Computed values

harmonic transition-state theory on RPBE//rev-vdW-DF2 gives Al(acac)I2(ads) → AlI₂(ads) + acac(ads) on NiAl(100) with Al termination (acac: acetylacetonate) (remark: an adsorbate has partly split; a lower path, on which other bonds change too, may exist; only an estimate, as no saddle converged) a log10 of the reverse rate constant in s⁻¹ at 300 °C, per site at unit coverages of 7.0.
harmonic transition-state theory on optB88-vdW//rev-vdW-DF2 predicts that the reaction Hf(MeCp)2* + H* → Hf(MeCp)* + MeCpH* on Si-terminated HfSi(210) (axes b < c < a) (MeCpH: 1-methylcyclopentadiene) (remark: the same calculation in rev-vdW-DF2 missed its lab check on barriers; only an estimate, as no saddle converged) has a log10 of the reverse rate constant in s⁻¹ at 300 °C, per site at unit coverages of 12.2.
harmonic transition-state theory on r2SCAN+rVV10//rev-vdW-DF2 predicts that H loss from SiH₂Cl₂* to give SiHCl₂* and H* on the Si-terminated (101̄2) facet of TaSi₂ already carrying 6.5 I adatoms per nm² (supercell area of 1.53 nm²) (remark: the same calculation in rev-vdW-DF2 missed its lab check on clean surfaces' barriers; the surface itself rearranges; the layer rearranges into a higher form than its reference, and a lower one may exist; an adsorbed state may be short-lived; the barrier may be too high, as the path starts above the reactants' lowest state; the search may have missed a lower arrangement of the layer) has a log10 of the reverse rate constant in s⁻¹ at 300 °C, per site at unit coverages of -6.0.
harmonic transition-state theory on r2SCAN+rVV10//rev-vdW-DF2 predicts that the dissociation of adsorbed Ru(cyclo[CH₂CHCHCHCHCH]) into adsorbed Ru and adsorbed cyclo[CH₂CHCHCHCHCH] on Ru(101̄5) precovered with 11.8 O per square nanometre (supercell area of 1.35 nm²) (remark: the same calculation in rev-vdW-DF2 missed its lab check on clean surfaces' barriers; the layer rearranges into a higher form than its reference, and a lower one may exist; an adsorbed state may be short-lived; the barrier may be too high, as the path starts above the reactants' lowest state; the search may have missed a lower arrangement of the layer; a lower path may have been missed; only an estimate, as no saddle converged) has a log10 of the reverse rate constant in s⁻¹ at 300 °C, per site at unit coverages of 1.4.
harmonic transition-state theory on RPBE//rev-vdW-DF2 gives the reaction SiH3CH3* → CH3* + SiH3* on Si-terminated PtSi(011) (axes b < a < c) precovered with 3.8 CH2CHCH2 per nm² (1.58 nm² cell) (remark: the barrier may be too high, as the path starts above the reactants' lowest state) a log10 of the reverse rate constant in s⁻¹ at 300 °C, per site at unit coverages of -14.2 and a log10 of the reactive uptake coefficient at 300 °C, excluding site blocking by the layer of -27.9.
harmonic transition-state theory on optB88-vdW//rev-vdW-DF2 predicts that the SiH₂I₂* → SiHI₂* + H* step on Si-terminated t-MoSi₂(112) at a N(CH₃)₂ precoverage of 4.0 nm⁻² (supercell area of 1.24 nm²) (remark: the same calculation in rev-vdW-DF2 missed its lab check on clean surfaces' barriers; the surface itself rearranges) has a log10 of the reverse rate constant in s⁻¹ at 300 °C, per site at unit coverages of 3.8.
harmonic transition-state theory on r2SCAN+rVV10//rev-vdW-DF2 gives the reaction SiH3Cl* → SiH3* + Cl* on Ni/Si-terminated NiSi(111) precovered with 1.9 Me-amd per nm² (1.54 nm² cell, Me-amd: N,N'-dimethylacetamidinate) (remark: the same calculation in rev-vdW-DF2 missed its lab check on clean surfaces' barriers; the layer rearranges into a higher form than its reference, and a lower one may exist; the saddle has no imaginary mode on a rigid slab; the search may have missed a lower arrangement of the layer; a lower path, on which other bonds change too, may exist; the barrier may be too low, as DFT didn't follow the whole path; getting through the layer probably has a higher barrier) a log10 of the reverse rate constant in s⁻¹ at 300 °C, per site at unit coverages of 1.1.
harmonic transition-state theory on r2SCAN+rVV10//rev-vdW-DF2 predicts that the reaction HF* + O* → OH* + F* on Rh(100) (remark: the same calculation in rev-vdW-DF2 missed its lab check on barriers; a lower minimum than the products' lies just after the saddle; the saddle is mainly another motion than the bond's breaking) has a log10 of the reverse rate constant in s⁻¹ at 300 °C, per site at unit coverages of 8.2.
harmonic transition-state theory on r2SCAN+rVV10//rev-vdW-DF2 predicts that the reaction Mo(CH2CHCH2)Cp(CO)2* + O* → Mo(CH2CHCH2)(CO)2* + cyclo[CH(O)CHCHCHCH]* on Mo(321) (remark: the same calculation in rev-vdW-DF2 missed its lab check on barriers; the barrier may be far too high, as the path may not begin at the reactant's lowest pose; only an estimate, as no saddle converged) has a log10 of the reverse rate constant in s⁻¹ at 300 °C, per site at unit coverages of -7.0.
harmonic transition-state theory on RPBE//rev-vdW-DF2 gives the reaction AlH(CH3)2I* → Al(CH3)2I* + H* on Al/Cu-terminated θ-CuAl2(101) (remark: an adsorbate has partly split; the barrier may be far too high, as the path may not begin at the reactant's lowest pose; the path may not begin at the reactant's pose; no saddle was found on the path) a log10 of the reverse rate constant in s⁻¹ at 300 °C, per site at unit coverages of 10.6.
harmonic transition-state theory on rev-vdW-DF2 predicts that dissociation of adsorbed SiH₂Cl₂ into adsorbed SiHCl₂ and adsorbed H on Ni-terminated δ-Ni₂Si(100), axes ordered b < a < c, at a CO precoverage of 5.7 nm⁻² (supercell area of 1.05 nm²) (remark: this method missed its lab check on clean surfaces' barriers; the layer rearranges into a higher form than its reference, and a lower one may exist) has a log10 of the reverse rate constant in s⁻¹ at 300 °C, per site at unit coverages of 12.5 and a log10 of the reactive uptake coefficient at 300 °C, excluding site blocking by the layer of 0.0.
harmonic transition-state theory on optB88-vdW//rev-vdW-DF2 gives SiH₂F₂(a) → SiH₂F(a) + F(a) on CoSi₂(110)-Co/Si (remark: the same calculation in rev-vdW-DF2 missed its lab check on barriers; a lower path, on which other bonds change too, may exist; it probably has a faster way to split; a reactant or product has no intact minimum) a log10 of the reverse rate constant in s⁻¹ at 300 °C, per site at unit coverages of 0.6.
harmonic transition-state theory on RPBE//rev-vdW-DF2 predicts that the reaction Ni(C2H5)Cl* → Ni(C2H4)Cl* + H* on Al-terminated Ni2Al3(10-11) (remark: a bond is so stretched that an adsorbate may be little more than its pieces; the barrier may be too low, as DFT didn't follow the whole path) has a log10 of the reverse rate constant in s⁻¹ at 300 °C, per site at unit coverages of 8.3.
harmonic transition-state theory on RPBE//rev-vdW-DF2 gives bond scission SiH₂Cl₂* → SiHCl₂* + H* on Ru/Si-terminated CsCl-structure RuSi(110) bearing 3.1 coadsorbed PF₃ per nm² (supercell area of 0.97 nm²) a log10 of the reverse rate constant in s⁻¹ at 300 °C, per site at unit coverages of 10.4 and a log10 of the reactive uptake coefficient at 300 °C, excluding site blocking by the layer of -6.4.
harmonic transition-state theory on optB88-vdW//rev-vdW-DF2 gives the cleavage of SiH₃Cl* into SiH₂Cl* and H* on the (100) face of Co/Si-terminated CoSi predosed with 1.3 iPr-amd per square nanometre (1.56 nm² cell, iPr-amd: N,N'-diisopropylacetamidinate) (remark: the same calculation in rev-vdW-DF2 missed its lab check on clean surfaces' barriers) a log10 of the reverse rate constant in s⁻¹ at 300 °C, per site at unit coverages of 9.4 and a log10 of the reactive uptake coefficient at 300 °C, excluding site blocking by the layer of 0.0.
harmonic transition-state theory on rev-vdW-DF2 predicts that H loss from AlH(CH₃)₂* to give Al(CH₃)₂* and H* on the Al-terminated (110) facet of Al₃Ti already carrying 10.0 Cl adatoms per nm² (supercell area of 1.4 nm²) (remark: this method missed its lab check on clean surfaces' barriers; the surface itself rearranges; the layer rearranges into a lower form than its reference; an adsorbed state may be short-lived; the layer has a lower arrangement that the search missed; the barrier may be far too high, as the path may not begin at the reactant's lowest pose; the saddle has no imaginary mode on a rigid slab; may include a further rebuilding of the surface) has a log10 of the reverse rate constant in s⁻¹ at 300 °C, per site at unit coverages of 3.7.